Crystal, Symmetry, Method, Bulk modulus [GPa]
TmIr₃B₂, P6/mmm, DFT-r2SCAN, 270
InZr₂S₄, P2/m, r2SCAN+rVV10, 38
SrSnV₂O₈, C2/c, DFT-r2SCAN, 62
SrCa₃Pd₈, R3m, DFT-r2SCAN, 101
Ti₆VAl₅, P2/m, DFT-r2SCAN, 114
Zr₂Si₂TeSe, P4mm, DFT-r2SCAN, 52
CrRhAsO6, P-31c, r2SCAN+U, 234
MnAs₂S₄, C2/m, r2SCAN+rVV10, 29
Zr₈C₂N₃, C2/m, DFT-r2SCAN, 181
AcAgO₂, P6₃/mmc, DFT-r2SCAN, 90
MgPt₉Sn₂, P4/mmm, DFT-r2SCAN, 217
Y₄RuZn₃, Pmmm, DFT-r2SCAN, 74